Simulation summary

SnSSe, S-site Bi in a sheet, substitution level 1/12 / HSE06 (remark: doubtful) / ionization potential: 6.2 eV
trigonal Nb2Pt3S8Se2 in P-3m1 / LDA / density of states within about 0.4 eV of the Fermi level: 0.339 states/eV per atom